With DFT (r2SCAN), we obtain for the (201) surface of NaMgSCl (Pnma) (remark: perhaps lowered by a distortion) an E$_{surf}$ of 0.41 J m-2.

Calculations on a (101)-oriented CuPt$_2$Sr$_3$ surface (Pnma, No. 62) with DFT (r2SCAN) yield an E$_{surf}$ of 0.55 J m-2.

With DFT (r2SCAN), we obtain for Ba2ThTa2N6 (001) (I4/mmm) an E$_{surf}$ of 0.43 J m-2.

With DFT (r2SCAN), we obtain for a (011)-oriented ZrCuCsSe$_2$S surface (Cmcm, No. 63) an E$_{surf}$ of 0.37 J m-2.

With r2SCAN+U+rVV10, we obtain for a (001)-oriented ScNi$_2$NaO$_6$ surface (Cc, No. 9) (spin-restricted) (remark: may be polar) an E$_{surf}$ of 0.93 J m-2.

With r2SCAN+rVV10, we obtain for a (013)-oriented VCuRb$_2$Te$_4$ surface (Fddd, No. 70) an E$_{surf}$ of 0.26 J m-2.

With DFT (r2SCAN), we obtain for the (11-1) surface of Zn2GaPN4 (Pm) an E$_{surf}$ of 1.49 J m-2.

Calculations on the (0001) surface of TlV4S8 (R3m) with DFT (r2SCAN) yield an E$_{surf}$ of 0.09 J m-2.

With DFT (r2SCAN), we obtain for a (011)-oriented RuSi surface (Pnma, No. 62) an E$_{surf}$ of 2.02 J m-2.

With r2SCAN+rVV10, we obtain for a (0001)-oriented PtGe$_2$Te$_2$I$_2$Br$_2$ surface (P-3m1, No. 164) an E$_{surf}$ of 0.12 J m-2.

Calculations on a (10-12)-oriented GaPt$_2$Er surface (P6$_3$/mmc, No. 194) with DFT (r2SCAN) yield an E$_{surf}$ of 1.42 J m-2.

With DFT (r2SCAN), we obtain for a (100)-oriented Ga$_{15}$CuAs$_{15}$I surface (Cm, No. 8) an E$_{surf}$ of 0.51 J m-2.

Calculations on a (001)-oriented BiY$_7$N$_7$ surface (P4/mmm, No. 123) with DFT (r2SCAN) yield an E$_{surf}$ of 0.19 J m-2.

Calculations on a (110)-oriented GeSi surface (Pnma, No. 62) with r2SCAN+rVV10 yield an E$_{surf}$ of 1.52 J m-2.

Calculations on the (111) surface of Te2S (C2) with r2SCAN+rVV10 yield an E$_{surf}$ of 0.35 J m-2.

Calculations on a (151)-oriented Hf$_3$Sc$_2$B$_2$C$_4$ surface (Cmcm, No. 63) with DFT (r2SCAN) yield an E$_{surf}$ of 2.06 J m-2.

Calculations on HgBeTe2 (103) (P-42c) with r2SCAN+rVV10 (remark: perhaps lowered by a distortion) yield an E$_{surf}$ of 0.43 J m-2.

With DFT (r2SCAN), we obtain for a (210)-oriented Sr$_2$P$_7$I surface (P2$_1$3, No. 198) (remark: perhaps lowered by a distortion) an E$_{surf}$ of 0.34 J m-2.

With r2SCAN+rVV10, we obtain for a (310)-oriented InMg$_{14}$Ag$_4$SbTe$_{20}$ surface (I-4, No. 82) (remark: may be polar) an E$_{surf}$ of 0.43 J m-2.

With DFT (r2SCAN), we obtain for a (011)-oriented ReScN$_3$ surface (Cmcm, No. 63) an E$_{surf}$ of 1.00 J m-2.

With DFT (r2SCAN), we obtain for a (10-11)-oriented Fe$_3$Y surface (R-3m, No. 166) an E$_{surf}$ of 1.72 J m-2.

Calculations on a (110)-oriented TcY$_7$Si$_8$O$_{28}$ surface (P1, No. 1) with DFT (r2SCAN) yield an E$_{surf}$ of 1.10 J m-2.

When Fe (γ, Fm-3m) is measured, the mean surface energy is 2.1 J/m² (polycrystal). With DFT (r2SCAN), we obtain for the (111) surface of fcc Fe (Fm-3m) an E$_{surf}$ of 2.42 J m-2.

With r2SCAN+rVV10, we obtain for a (101)-oriented NiZrEr surface (Pnma, No. 62) (spin-restricted) an E$_{surf}$ of 1.64 J m-2.

With DFT (r2SCAN), we obtain for a (210)-oriented B20 AlPt surface an E$_{surf}$ of 1.85 J m-2.

With DFT (r2SCAN), we obtain for the (100) surface of TmCoGa5 (P4/mmm) (no spin) an E$_{surf}$ of 1.33 J m-2.

With DFT (r2SCAN), we obtain for a (100)-oriented MgPbAg$_2$S$_4$ surface (I-4, No. 82) an E$_{surf}$ of 0.32 J m-2.

With DFT (r2SCAN), we obtain for a (10-12)-oriented HfMn$_2$O$_6$ surface (P-31m, No. 162) an E$_{surf}$ of 1.62 J m-2.

With r2SCAN+rVV10, we obtain for a (101)-oriented Nb$_2$BC surface (Cmcm, No. 63) an E$_{surf}$ of 2.61 J m-2.

With DFT (r2SCAN), we obtain for the (211) surface of Cu2BeSiTe4 (I-42m) an E$_{surf}$ of 0.41 J m-2.

With DFT (r2SCAN), we obtain for a (11-21)-oriented ZnH$_2$O surface (P3m1, No. 156) an E$_{surf}$ of 0.35 J m-2.

With DFT (r2SCAN), we obtain for a (10-14)-oriented La$_3$AsSe$_3$ surface (R3c, No. 161) an E$_{surf}$ of 0.80 J m-2.